{"compound": "rutile (titanium(IV) oxide)", "system": "Ti-site Hg, net spin 0 μB at charge +2 and 1 μB at charge +1", "method": "HSE06", "remark": "one charge is never the lowest (negative U); depends on the cell's size; such energies were too low in their lab check", "vertical PL energy, conduction band electron captured by the defect at q = +2 [eV]": 1.43}
{"compound": "amorphous In-Ga-Zn oxide (In:Ga:Zn = 2:1:2)", "system": "O atom (bonded to 1 In, 1 Ga and 2 Zn; 2.72 Å from the defect) at interstitial H (charge -1; as H on metal; nearest metals Zn at 1.7 Å, Ga at 2.0 Å, Zn at 2.0 Å, Ga at 3.1 Å and Zn at 3.2 Å)", "method": "r2SCAN", "remark": "such values missed their lab check; a learned potential made the glass; usually not the lowest form at this charge", "¹⁷O QCC (C_Q) [MHz]": -2.70, "EFG tensor asymmetry": 0.24}
{"compound": "H-decorated V_O near the interface between the (001) face of monoclinic HfO2 and amorphous SiO2", "system": "0.7 Å into the monoclinic HfO2 from interface 1", "method": "r2SCAN", "remark": "one site in one model; shallow levels aren't counted; the passivant doesn't stay bonded at the defect; includes a wider rearrangement of the stack; its rebonding leaves an atom further out short of a bond; its depth differs with its charge", "thermodynamically stable charge state at E_F = E_VBM of monoclinic HfO2 [e]": 3, "q_stable (E_F at CBM of m-HfO2) [e]": -1}
{"compound": "monoclinic zirconium oxide", "space_group": "P21/c", "system": "Zr-site Sr paired with Zr-site Si, charge -1, spin 1/2, about C1 symmetry, nucleus: Sr with 8 O at 2.27 to 3.05 Å, part of the defect, 4.59 Å from the atom with the most spin", "method": "HSE06", "remark": "this charge is never the stable one", "N_f↑ − N_f↓ in the atom's PAW sphere [electrons]": 0.001}
{"compound": "reaction Hf(CH3)2(Cp)* → Hf(CH3)2* + (Cp)* on Si-terminated HfSi(210) (axes b < c < a)", "method": "r²SCAN+rVV10//rev-vdW-DF2", "remark": "the same calculation in rev-vdW-DF2 missed its lab check; DFT didn't follow the whole path", "intrinsic activation energy of the surface step, from the adsorbed reactant [eV]": 1.57}
{"compound": "gallium monophosphide (GaP)", "system": "Ga-site Zn paired with Ga-site Si, charge 0, Cs symmetry, local vibrational mode: the 2nd highest of 3", "method": "r2SCAN", "²⁸Si→³⁰Si isotope shift of the harmonic frequency for the defect's Si atom [cm⁻¹]": -8.1}
{"compound": "alpha-cristobalite SiO2 (101) surface, single silanol coverage 4.9 /nm²", "system": "reaction O-SiHCl2* + O3 → O-SiCl2(OOOH)* (oxidant's insertion; following O-H* + SiHCl3 → O-SiHCl2* + HCl; the grafted Si is bonded to one O of the surface), 1.63 nm² cell", "method": "rev-vdW-DF2//r²SCAN+rVV10", "remark": "not checked against measurements; its electronic state is in doubt; one determinant describes ozone poorly", "transition-state energy relative to the adsorbed state [eV]": 0.36, "E_TS relative to separated reactants [eV]": 0.13, "activation energy of the reverse reaction [eV]": 3.32, "energetic span δE, max(E_j − E_i) with state j after state i [eV]": 0.36}
{"compound": "1L MgCl2 on 1L SnS2 with parallel alignment and AbC-AbC stacking order", "system": "sites lettered from the bottom, anions in capitals, strained to a common lattice", "method": "LDA", "remark": "not checked against measurements", "interlayer gap Δz between the interfacial atomic planes [Å]": 2.969, "potential step (top vacuum minus bottom vacuum) [mV]": 140.5, "ω_shear (rigid layers) [cm⁻¹]": 19.4, "rigid-layer breathing mode frequency [cm⁻¹]": 37.7}
{"compound": "hexagonal elemental ruthenium (Ru)", "space_group": "P63/mmc", "system": "C_i-H_i defect pair, 96-site supercell, 2.39 Å apart, sharing 3 host neighbours, C beside 6 Ru, H beside 6 Ru", "method": "PBEsol on rescaled r²SCAN geometries", "remark": "not checked against measurements", "binding energy (positive for attraction) [eV]": -0.123}
{"compound": "cubic trimolybdenum silicide (Mo3Si)", "space_group": "Pm-3n", "system": "Cr diffusion by exchange with a vacancy, on Mo's site, paired with a vacancy of Mo", "method": "optB86b-vdW on r²SCAN geometries", "remark": "the same calculation in r2SCAN missed its lab check", "activation energy of diffusion at a fixed vacancy concentration [eV]": 2.54}
{"compound": "amorphous In-Zn oxide (In:Zn = 1:1)", "system": "O atom (bonded to 2 In and 2 Zn; 3.53 Å from the defect) at an O vacancy (charge +2; the missing O was bonded to 3 In and 1 Zn; nearest metals Zn at 1.8 Å, In at 2.5 Å, In at 2.7 Å, In at 2.7 Å and Zn at 3.0 Å)", "method": "HSE06 on r²SCAN geometries", "remark": "such values missed their lab check; a learned potential made the glass; includes a lasting rearrangement of the glass", "¹⁷O QCC (C_Q) [MHz]": 3.29}
{"compound": "the reaction SiCl2N(C(CH3)(NCH(CH3)2))(CH(CH3)2)* → SiClN(C(CH3)(NCH(CH3)2))(CH(CH3)2)* + Cl* on Ni/Si-terminated NiSi(010) (axes b < a < c)", "method": "RPBE//rev-vdW-DF2", "remark": "not checked against measurements; may include a sideways shift of the top layer, which this method favours", "ΔE of reaction with adsorbates at infinite separation [eV]": -0.68}
{"compound": "gas-phase reaction SiHCl(OCH3)2 + CH3OH → SiH(OCH3)3 + HCl", "method": "transition-state theory with Eckart tunneling on PW6B95-D3(BJ)//ωB97X-D3(BJ)", "remark": "the same calculation in ωB97M-V missed its lab check on rates", "log10 of the high-pressure-limit rate constant (cm³ molecule⁻¹ s⁻¹) at 100 °C": -22.5, "log10 of the high-pressure-limit rate constant (cm³ molecule⁻¹ s⁻¹) at 200 °C": -20.9, "log10 of the high-pressure-limit rate constant (cm³ molecule⁻¹ s⁻¹) at 300 °C": -19.9, "log10 of the high-pressure-limit rate constant (cm³ molecule⁻¹ s⁻¹) at 400 °C": -19.1}
{"compound": "2H-MoTe2", "space_group": "P63/mmc", "system": "interstitial Cr", "method": "HSE06", "remark": "a lower state may be missing; this method missed its lab check", "q_max (stable charge states) [e]": 2, "lowest stable charge state q [e]": -1}
{"compound": "amorphous In-Ga oxide (In:Ga = 1:2)", "system": "O atom (bonded to 2 In and 1 Ga; 2.93 Å from the defect) at an O vacancy holding one H (charge +1; as H on metal; the missing O was bonded to 2 In and 1 Ga; nearest metals Ga at 1.9 Å, In at 2.7 Å, Ga at 3.0 Å, Ga at 3.2 Å and In at 3.2 Å)", "method": "r2SCAN", "remark": "such values missed their lab check; a learned potential made the glass", "¹⁷O QCC (C_Q) [MHz]": 5.96, "EFG tensor asymmetry": 0.27}
{"compound": "silicon monovacancy near the interface of Al2O3 with the (001) face of silicon", "system": "3.0 Å into the Si from interface 2, the lower (001) face of Si against Al2O3, at a site bonded to 4 Si", "method": "HISS", "remark": "one site in one model; includes a wider rearrangement of the stack; the same calculation in HSE06 missed its lab check", "ε(-1/-2) − E_VBM, Si [eV]": 1.17}
{"compound": "amorphous TiSi2O6 network", "system": "one Cl2 molecule, at one cell's lowest site, centred 3.06 Å from the nearest atom of the undisturbed glass, closest contact Cl to O 2.50 Å", "method": "rev-vdW-DF2 on r²SCAN+rVV10 geometries", "remark": "not checked against measurements; a learned potential made the glass; for the intact gas, which may also react with the glass", "incorporation energy E_inc (free-gas reference, negative means bound) [eV]": -0.33}
{"compound": "zinc monoxide (ZnO)", "system": "Li interstitial paired with Zn-site Ag, charge +1, Cs symmetry, local vibrational mode: the 4th highest of 5, mostly of atoms other than the defect's Li, in a phonon gap", "method": "r2SCAN", "remark": "its lab check passed, but had no case like this", "isotope shift Δω of the harmonic mode frequency for the ⁶Li defect relative to the ⁷Li defect [cm⁻¹]": 1.0}
{"compound": "cubic carbon (C)", "space_group": "Fd-3m", "system": "substitutional Si atom paired with a substitutional S atom, charge -1, spin 1/2, about Cs symmetry, nucleus: Si with 3 C at 1.72 to 1.73 Å and 1 S at 1.93 Å, part of the defect, 2.73 Å from the atom with the most spin", "method": "r²SCAN on HSE06 geometries", "remark": "the isotropic part lacks core polarization", "isotropic HFCC of ²⁹Si [MHz]": -33.4, "axial component b of the ²⁹Si hyperfine tensor (A∥ = a + 2b) [MHz]": -1.35}
{"compound": "AlAs (F-43m) at a substitutional Si doping level of 6.8×10²⁰ cm⁻³ (Al-site dopant fraction x = 3.12%)", "system": "periodic array of neutral dopants, at the undoped r2SCAN lattice, no spin-orbit coupling", "method": "TASK on r²SCAN geometries", "remark": "not checked against measurements", "folding-corrected band slope dE/dk at the Fermi surface relative to the undoped band's": 0.87, "spectral weight retained by the unfolded band at E_F [%]": 81, "Si contribution to the band at the Fermi level [%]": 12, "Fermi-surface band character from the original atom on the dopant site, before substitution [%]": 1.7}
{"compound": "the reaction CHCHCHCCHCH* → CHCHCCHCHC* + H* on Rh(100)", "method": "rev-vdW-DF2", "C–H distance in the transition state, breaking bond [Å]": 1.48, "transition-state imaginary-mode wavenumber with immobile slab atoms, sign dropped [cm⁻¹]": 694, "q_ads(TS), net Bader charge [e]": -0.70, "zero-point energy correction to the forward activation energy [eV]": -0.19}
{"compound": "six-coordinate site of α-AlF3(01-12)", "system": "reaction Al(CH3CN)* + CH3CN(g) → Al(CH3CN)2* at a top Al atom (originally bonded to 6 F), 1.92 nm² cell", "method": "HSE06-D3(BJ)//r²SCAN+rVV10", "remark": "not checked against measurements; a state may be metastable", "reaction energy of the ligand uptake step [eV]": 0.17}
{"compound": "non-crystalline InGaZnO4 formed by cooling at 270 kelvin per picosecond", "system": "Zn atom (neighbours O at 1.93, 1.95, 2.11 and 2.16 Å; nearest metal Ga at 2.98 Å; 3.5 Å from the defect) at an O vacancy (charge +2; the missing O was bonded to 1 In and 2 Ga; nearest metals Ga at 2.0 Å, In at 2.1 Å, In at 2.8 Å, Ga at 3.0 Å and Ga at 3.1 Å)", "method": "r2SCAN", "remark": "such values missed their lab check; a learned potential made the glass; the sign means little, as η is near 1", "⁶⁷Zn quadrupole coupling C_Q (eQV_zz/h) [MHz]": -18.3, "EFG tensor asymmetry": 0.89}
{"compound": "monoclinic GaAl7N8", "space_group": "Cm", "system": "Ag interstitial, an ordered alloy", "method": "DD-RSH-CAM", "remark": "a lower state may be missing; less sure for a partly filled d or f shell; not converged with the cell's size; this method missed its lab check", "(2+/+) CTL above the VBM [eV]": 0.95, "(2+/+) CTL below the CBM [eV]": 5.03, "(+/−) CTL above the VBM [eV]": 5.19, "(+/−) CTL below the CBM [eV]": 0.79}